Simulation summary

- initially bare Al(111), then modified (added Cl: 1.2 per nm²), recoil ejection of Cl from the surface, kick along the outward normal to the Cl atom, which has 1 Cl-Al bond to the surface and is outermost, 0.83 nm² cell at 0 K, one trajectory after a recoil of 4.799 eV: r2SCAN molecular dynamics (remark: the fragment may still share charge with the slab where its flight was stopped) instantaneous E_k of Cl in the surface-normal direction at 10.26 fs 4.12 eV, instantaneous E_k of Cl in the surface-normal direction at 22.32 fs 3.14 eV, instantaneous E_k of Cl in the surface-normal direction at 36.21 fs 2.36 eV, instantaneous E_k of Cl in the surface-normal direction at 49.36 fs 1.88 eV, instantaneous E_k of Cl in the surface-normal direction at 67.1 fs 1.51 eV, instantaneous E_k of Cl in the surface-normal direction at 83.32 fs 1.30 eV